Simulation summary

formula & system & functional & remark & infrared intensity I⊥ (per cell, field perpendicular to the surface plane) [km/mol] \\
\hline
Q³ α-cristobalite SiO2(101) surface (4.9 SiOH nm⁻²) & band of the rock of CH3 bonded to Si (mixed with the motion of the slab's own bonds; the 3rd highest in wavenumber of 3 such; one mode per cell) at the reacting site after the step O-H* + SiMe3(NMe2) → O-SiMe3* + HNMe2, 1.6 nm² surface cell & r²SCAN+rVV10 & not checked against measurements; the product may have lower forms; less sure, as it couples to atoms that were held & 4.3 \\